First-principles data

We ran PBEsol on HSE06 geometries on As on Si's site next to P on Si's site in alpha-quartz SiO2 [P3221] (charge +1, spin 1/2, about C1 symmetry, nucleus: P with 4 O at 1.52 to 1.54 Å, part of the defect, 3.14 Å from the atom with the most spin) (remark: this charge is never the stable one; the isotropic part lacks core polarization; in a test radical the isotropic part was over 25% off the all-electron value) and found that its ³¹P Fermi contact hyperfine constant is 3.56 MHz and its axial hyperfine parameter b of phosphorus-31 (with A∥ = a + 2b) is 5.58 MHz.
We ran r²SCAN on HSE06 geometries on a phosphorus vacancy defect in zinc-blende gallium phosphide (charge -2, spin 1/2, about C2 symmetry, nucleus: P with 4 Ga at 2.35 to 2.56 Å, 2.56 Å from the atom with the most spin, mean of 2 alike) (remark: this charge is never the stable one; the isotropic part lacks core polarization) and found that its ³¹P Fermi contact hyperfine constant is 247 MHz and its axial hyperfine parameter b of phosphorus-31 (with A∥ = a + 2b) is 11.7 MHz.
We ran DD-PBE0 on HSE06 geometries on an indium–phosphorus divacancy in zinc-blende indium phosphide [F-43m] (charge -1, spin 1/2, about C3v symmetry, nucleus: P with 4 In at 2.56 Å, 6.32 Å from the atom with the most spin, mean of 6 alike) (remark: this charge is never the stable one; the isotropic part lacks core polarization) and found that its ³¹P Fermi contact hyperfine constant is 11.4 MHz and its axial hyperfine parameter b of phosphorus-31 (with A∥ = a + 2b) is 2.18 MHz.
When a complex of a boron substitutional on silicon and a phosphorus substitutional on silicon in beta-silicon nitride [P63/m] (charge +1, spin 1/2, about C1 symmetry, nucleus: P with 4 N at 1.65 to 1.67 Å, part of the defect, 4.1 Å from the atom with the most spin) is calculated with DD-PBE0 on HSE06 geometries (remark: the isotropic part lacks core polarization), the ³¹P Fermi contact hyperfine constant is -4.09 MHz and the axial hyperfine parameter b of phosphorus-31 (with A∥ = a + 2b) is 0.36 MHz.